{"compound": "In6AlGaTe8", "space_group": "Amm2", "method": "PET-MAD-S 1.6 (machine-learned potential)", "formation energy from the elements [eV per atom]": -0.41}
{"compound": "Li2HfF6", "space_group": "P-31m", "system": "(10-10) surface, 17.2 Å film", "method": "DFT (PBEsol)", "specific surface energy [J/m²]": 0.28}
{"compound": "Ti2ZnSn", "space_group": "Pmmm", "system": "(1 1 0) face, film thickness 4.7 Å", "method": "r2SCAN meta-GGA", "calculated band-gap energy [eV]": 0.00}
{"compound": "Al4GeO8", "space_group": "C2/m", "system": "(0 0 1) face, film thickness 15.2 Å", "method": "AM05", "electron affinity χ [eV]": 4.87}
{"compound": "FeRh2Ni", "space_group": "P-6m2", "system": "(11-20) face, film thickness 7.8 Å", "method": "DFT (PBEsol)", "remark": "doubtful", "specific surface energy [J/m²]": 2.89}
{"compound": "BaTiTe2H2", "space_group": "Pmm2", "system": "point defect V(Te)× (10-fold site), +0.75% biaxial strain in the (100) plane of the ordered structure, 24-atom supercell", "method": "DFT (PBE)", "average nearest-neighbor outward relaxation at the defect site [Å]": -0.148, "displacement d_max of the most displaced host atom [Å]": 0.706}
{"compound": "ordered MnSi0.5Ge0.5", "space_group": "P21", "method": "DFT-LDA", "density of states N(E) averaged over approximately E_F ± 0.2 eV [states/eV per atom]": 0.828, "spin polarization around the Fermi energy [%]": -29.07, "maximum local spin moment [μB]": 0.960}
{"compound": "t-HfO2", "measured": "HfO2 (phase not stated): formation enthalpy = -1114 kJ/mol (298 K)", "method": "revPBE", "remark": "doubtful: it includes the strain energy of another functional's geometry", "formation energy from the elements [eV per atom]": -3.31}
{"compound": "ZrAsBr", "space_group": "P3m1", "method": "PBE+D3(BJ)", "remark": "without LO-TO splitting", "maximum zone-center phonon frequency (no LO-TO splitting) [cm^-1]": 261}
{"compound": "Hf2ZrSTe4Se", "space_group": "Cm", "method": "r²SCAN+D3(BJ)", "calculated density [g cm⁻³]": 6.804, "mean nearest-neighbour distance [Å]": 2.708, "lattice parameter a [Å]": 20.13, "b lattice parameter [Å]": 3.888, "length of lattice vector c [Å]": 6.675, "conventional-cell β [°]": 91.39}
{"compound": "Li5Al4", "space_group": "P-3m1", "system": "(11-20) surface, 8.9 Å film", "method": "DFT (PBE)", "electron work function [eV]": 3.94}
{"compound": "In6PtGe2O9", "space_group": "Fm-3m", "system": "neutral Ge-on-In antisite, 36-atom cell, from the pure elements", "method": "MACE-MPA-0 (machine-learned potential)", "defect formation enthalpy ΔH_f [eV]": 0.74}
{"compound": "V2RuCoSi2", "space_group": "Pmn21", "system": "(100) surface, 7.4 Å film", "method": "r2SCAN meta-GGA", "density of states N(E) averaged over approximately E_F ± 0.2 eV [states/eV per atom]": 0.727}
{"compound": "Ag2ReTcO8", "space_group": "I-4", "system": "point defect V(O)× (next to 1 Tc), 24-atom cell, μ_i = μ_i(pure element)", "method": "r2SCAN meta-GGA", "defect formation enthalpy ΔH_f [eV]": 3.50}
{"compound": "B31 NiSi", "system": "(1 1 0) face, film thickness 8.4 Å", "method": "DFT (PBE)", "specific surface energy [J/m²]": 1.83}
{"compound": "Cd2Zn3Se4Te", "space_group": "Imm2", "system": "(1 0 0) face, film thickness 8.5 Å", "method": "LAK", "electron affinity χ [eV]": 3.83}